DFT results

Task: estimate the PET-OMAD-S (machine-learned potential) result for boron replacing carbon in CSi3 (R-3m, #166) (substituted fraction x = 1/8).
Answer: ΔE_sub -0.6 eV